First-principles data

r2SCAN+rVV10 run on Tl3Y3USe8 in R-3m finished: band centre from the valence band top (filled shells, U 5f) = -0.63 eV, electrons per atom (filled shells, Se 4p) = 4.6, band centre from the valence band top (filled shells, Se 4p) = -2.43 eV
r2SCAN+rVV10 run on K₃NpSb₃Se₈ in R-3m finished: band centre from the valence band top (filled shells, Sb 5s) = -8.05 eV, electrons per atom (filled shells, Sb 5p) = 2.3, electrons per atom (filled shells, Se 4p) = 4.7, band centre from the valence band top (filled shells, Se 4p) = -2.27 eV
DFT-r2SCAN run on CeYZn₂As₂O₂ in P4mm finished: band centre from the valence band top (filled shells, Zn 3d) = -8.31 eV, band centre from the valence band top (filled shells, As 4s) = -11.65 eV, band centre from the valence band top (filled shells, As 4p) = -3.49 eV